Computed values

HSE predicts that interstitial O in HfZrO4 in Pc (polar orthorhombic phase, Hf and Zr in alternate (001) planes, charge +1, spin 1/2, about C1 symmetry, nucleus: O with 2 Zr at 2.13 to 2.32 Å and 2 Hf at 2.15 to 2.23 Å, 2.57 Å from the atom with the most spin) (remark: this charge is never the stable one) has a ¹⁷O principal hyperfine coupling constant (smallest in magnitude) of -0.89 MHz, a ¹⁷O HFC principal value Aii (second largest in magnitude) of -1.05 MHz, a ¹⁷O HFC principal value Aii (greatest in magnitude) of -8.85 MHz and a core spin-polarisation contribution to A_iso(¹⁷O) of 1.89 MHz.
HSE predicts that interstitial Fe in α-quartz SiO2 in P3221 (charge +2, spin 2, about C1 symmetry, nucleus: O with 2 Si at 1.66 to 1.67 Å and 1 Fe at 2.25 Å, 2.25 Å from the atom with the most spin) has a ¹⁷O principal hyperfine coupling constant (smallest in magnitude) of -5.97 MHz, a ¹⁷O HFC principal value Aii (second largest in magnitude) of -6.29 MHz, a ¹⁷O HFC principal value Aii (greatest in magnitude) of -11.8 MHz and a core spin-polarisation contribution to A_iso(¹⁷O) of 1.01 MHz.
HSE gives Sc on Hf's site in monoclinic HfO2 in P21/c (charge 0, spin 1/2, about C1 symmetry, nucleus: O with 2 Hf at 2.14 to 2.23 Å and 1 Sc at 2.19 Å, with the most spin) (remark: a lower, rearranged state exists) a ¹⁷O principal hyperfine coupling constant (smallest in magnitude) of 77.2 MHz, a ¹⁷O HFC principal value Aii (second largest in magnitude) of 77.8 MHz, a ¹⁷O HFC principal value Aii (greatest in magnitude) of -288 MHz and a core spin-polarisation contribution to A_iso(¹⁷O) of 103 MHz.
HSE gives Hᵢ-Cu(Zn) in zinc oxide (charge +1, spin 1/2, about Cs symmetry, nucleus: O with 1 Cu at 1.90 Å and 3 Zn at 2.02 Å, 1.9 Å from the atom with the most spin) a ¹⁷O principal hyperfine coupling constant (smallest in magnitude) of -23.3 MHz, a ¹⁷O HFC principal value Aii (second largest in magnitude) of -23.6 MHz, a ¹⁷O HFC principal value Aii (greatest in magnitude) of -84.2 MHz and a core spin-polarisation contribution to A_iso(¹⁷O) of 16.5 MHz.
HSE predicts that C on O's site in monoclinic ZrO2 in P21/c (charge +2, spin 1, on the O site with 3 Zr at a mean 2.09 Å, about C1 symmetry, nucleus: O with 4 Zr at 2.15 to 2.28 Å, 2.67 Å from the atom with the most spin) (remark: this charge is never the stable one; the ground state is unsure) has a ¹⁷O principal hyperfine coupling constant (smallest in magnitude) of -3.88 MHz, a ¹⁷O HFC principal value Aii (second largest in magnitude) of -4.83 MHz, a ¹⁷O HFC principal value Aii (greatest in magnitude) of -11.7 MHz and a core spin-polarisation contribution to A_iso(¹⁷O) of 1.98 MHz.
HSE gives C on Al's site next to a vacancy of Al in alpha-Al2O3 in R-3c (charge -1, spin 1/2, about C1 symmetry, nucleus: O with 3 Al at 1.77 to 1.86 Å, 3.14 Å from the atom with the most spin) a ¹⁷O principal hyperfine coupling constant (smallest in magnitude) of -0.23 MHz, a ¹⁷O HFC principal value Aii (second largest in magnitude) of -0.27 MHz, a ¹⁷O HFC principal value Aii (greatest in magnitude) of -10.4 MHz and a core spin-polarisation contribution to A_iso(¹⁷O) of 2.62 MHz.
HSE predicts that Zn(Ga)-Zn(Ga) in IGZO in P2/m (Ga and Zn ordered in rows, charge -1, spin 1/2, about Cs symmetry, nucleus: O with 3 Zn at 2.00 to 2.04 Å, with the most spin) has a ¹⁷O principal hyperfine coupling constant (smallest in magnitude) of 68.9 MHz, a ¹⁷O HFC principal value Aii (second largest in magnitude) of 69.1 MHz, a ¹⁷O HFC principal value Aii (greatest in magnitude) of -298 MHz and a core spin-polarisation contribution to A_iso(¹⁷O) of 106 MHz.
HSE gives a Mg(Sn) center in tetragonal rutile tin dioxide (charge +1, spin 3/2, about Cs symmetry, nucleus: O with 2 Sn at 2.16 to 2.18 Å and 1 Mg at 2.22 Å, with the most spin, mean of 3 alike) (remark: a lower, rearranged state exists; the ground state is unsure) a ¹⁷O principal hyperfine coupling constant (smallest in magnitude) of 27.0 MHz, a ¹⁷O HFC principal value Aii (second largest in magnitude) of 27.4 MHz, a ¹⁷O HFC principal value Aii (greatest in magnitude) of -106 MHz and a core spin-polarisation contribution to A_iso(¹⁷O) of 38.5 MHz.
HSE predicts that V(In)-Ga(In) in bixbyite indium oxide in Ia-3 (charge 0, spin 1/2, on the In site with 6 O at a mean 2.19 Å and the In site with 6 O at a mean 2.19 Å, about C1 symmetry, nucleus: O with 4 In at 2.17 to 2.23 Å, 3.6 Å from the atom with the most spin) has a ¹⁷O principal hyperfine coupling constant (smallest in magnitude) of -1.70 MHz, a ¹⁷O HFC principal value Aii (second largest in magnitude) of -1.90 MHz, a ¹⁷O HFC principal value Aii (greatest in magnitude) of -11.8 MHz and a core spin-polarisation contribution to A_iso(¹⁷O) of 2.56 MHz.